Calculated properties

With DFT (PBE), we obtain for ScPb2NbO6 in Pmm2 ((010) biaxial strain, ε = -4.5%) a harmonic average of the effective mass of holes over crystal directions of 0.486 m_0, a ΔE vs. the undeformed cell of 33.86 meV per atom and an average in-plane normal stress (+ tensile, − compressive) of -9.268 GPa. With DFT (PBEsol), we obtain for CsCdBr3 in P63/mmc (remark: doubtful) a harmonic average of the effective mass of holes over crystal directions of 0.928 m_0. Calculations on Zn2AsBr in P2 ((001) biaxial strain, ε = +0.8%) with PBE+D3(BJ) yield a harmonic average of the effective mass of holes over crystal directions of 0.229 m_0, a ΔE vs. the undeformed cell of 0.432 meV per atom and an average in-plane normal stress (+ tensile, − compressive) of 0.527 GPa. Calculations on MgHg2ZnTe4 in Pmm2 with DFT (PBEsol) (remark: doubtful: the gap is so narrow that the bands may be inverted) yield a harmonic average of the effective mass of holes over crystal directions of 0.073 m_0. With DFT (PBEsol), we obtain for a two-dimensional crystal of HfZrSe4 (uniaxially strained by -1.5% along a shortest lattice vector) (remark: doubtful: the gap is so narrow that the bands may be inverted) a harmonic average of the effective mass of holes over crystal directions of 0.154 m_0. Calculations on YTaN2F2 in P-4m2 with rev-vdW-DF2 (remark: doubtful) yield a harmonic average of the effective mass of holes over crystal directions of 4.525 m_0. With DFT (PBEsol), we obtain for BaPbHf2O6 in Amm2 a harmonic average of the effective mass of holes over crystal directions of 1.592 m_0. With DFT (PBEsol), we obtain for ScInN2 in Cmmm a harmonic average of the effective mass of holes over crystal directions of 0.474 m_0. With r2SCAN+rVV10, we obtain for alpha-SnS in Pnma a harmonic average of the effective mass of holes over crystal directions of 0.646 m_0. Experiment gives it a hole mass of 0.95 m_e (orthorhombic, density-of-states). Calculations on theta-Al2O3 ((001) biaxial strain, ε = -0.8%) with DFT (PBE) yield a harmonic average of the effective mass of holes over crystal directions of 4.232 m_0, a ΔE vs. the undeformed cell of 1.495 meV per atom and an average in-plane normal stress (+ tensile, − compressive) of -3.111 GPa. With PBE+D3, we obtain for As4P3Cl3 in Pc a harmonic average of the effective mass of holes over crystal directions of 1.258 m_0. With DFT (PBEsol), we obtain for MgSn3O4 in Pm a harmonic average of the effective mass of holes over crystal directions of 0.908 m_0.